Q: What does AM05 give for a neutral Au vacancy (V$_{Au}$) (site 3 of 4) in CaAu$_{4}$Al$_{8}$Si [P4mm] (28-atom cell, chemical potentials of the pure elements) (remark: doubtful: it includes the strain energy of another functional's geometry)?
A: The defect formation energy is 3.0 eV.

Q: What does r2SCAN+SOC give for a neutral C interstitial defect (C$_{i}$) in SrAu$_{2}$Ga$_{2}$ [P4/nmm] (30-atom cell, chemical potentials of the pure elements) (remark: doubtful: it includes the strain energy of another functional's geometry)?
A: The defect formation energy is 2.7 eV.

Q: What does HSE06 give for a neutral Ba interstitial (Ba$_{i}$) in Ba$_{2}$TiSnO$_{6}$ [Amm2] (30-atom cell, chemical potentials of the pure elements) (remark: doubtful: it includes the strain energy of another functional's geometry)?
A: The defect formation energy is 9.5 eV.

Task: estimate the MACE-MPA-0 (machine-learned potential) result for a neutral B interstitial in Fe3GaGe2 [P6/mmm] (36-atom cell, from the pure elements).
Answer: defect formation energy 2.0 eV

Q: What does r²SCAN give for a neutral Mn-on-Mg antisite (Mn$_{Mg}$) (next to 10 Mg and 2 Mn) in Mg$_{14}$MnBi [P-6m2] (32-atom cell, chemical potentials of the pure elements)?
A: The defect formation energy is 0.3 eV.

Task: estimate the LDA result for a neutral Ti vacancy (V$_{Ti}$) (site 3 of 3) in ordered Zr$_{0.625}$Ti$_{0.375}$N [P2/m] (32-atom cell, chemical potentials of the pure elements) (remark: doubtful: it includes the strain energy of another functional's geometry).
Answer: defect formation energy 4.3 eV

Q: What does SOGGA give for a neutral H interstitial defect (H$_{i}$) in Ag$_{6}$TeO$_{8}$ [R-3] (30-atom cell, chemical potentials of the pure elements) (remark: doubtful: it includes the strain energy of another functional's geometry)?
A: The defect formation energy is -0.4 eV.

Task: estimate the r2SCAN+SOC result for a neutral Ta vacancy (V$_{Ta}$) (site 2 of 2) in MgTa$_{3}$B$_{8}$ [P6/mmm] (48-atom cell, chemical potentials of the pure elements) (remark: doubtful).
Answer: defect formation energy 2.2 eV

Task: estimate the PET-MAD-S 1.6 (machine-learned potential) result for a neutral Te vacancy (V$_{Te}$) in CdInGaSe$_{2}$Te$_{2}$ [C2] (35-atom cell, chemical potentials of the pure elements).
Answer: defect formation energy 2.3 eV

Q: What does r²SCAN give for a neutral In vacancy (V$_{In}$) (site 3 of 3) in In$_{3}$Al$_{4}$P$_{6}$As [Cm] (42-atom cell, chemical potentials of the pure elements) (remark: doubtful)?
A: The defect formation energy is 4.5 eV.

Q: What does HSE06 give for a neutral La vacancy (site 2 of 3) in La5Ti2O12 [C2/m] (38-atom cell, from the pure elements) (remark: doubtful: it includes the strain energy of another functional's geometry)?
A: The defect formation energy is 16.8 eV.

Task: estimate the optB88-vdW result for a neutral Al interstitial (Al$_{i}$) in MoAl$_{12}$ [Im-3] (molybdenum-rich, 52 atoms/cell) (remark: doubtful: it includes the strain energy of another functional's geometry).
Answer: defect formation energy 2.2 eV

Q: What does r²SCAN give for a neutral Pd-on-Pt antisite in PtPd3Cu3 [R-3] (28-atom cell, from the pure elements)?
A: The defect formation energy is 0.1 eV.

Q: What does r²SCAN give for a neutral Mo vacancy (site 1 of 4) in TiMo7 [P2/m] (32-atom cell, Mo-rich)?
A: The defect formation energy is 3.7 eV.

Task: estimate the r2SCAN+rVV10 result for a neutral C interstitial defect (C$_{i}$) in YNi$_{2}$Ga [P6$_{3}$/mmc] (32-atom cell, chemical potentials of the pure elements).
Answer: defect formation energy 0.6 eV

Q: What does r²SCAN give for a neutral As interstitial (As$_{i}$) in Ga$_{6}$P$_{2}$As$_{3}$Sb [Pmm2] (24-atom cell, chemical potentials of the pure elements)?
A: The defect formation energy is 3.3 eV.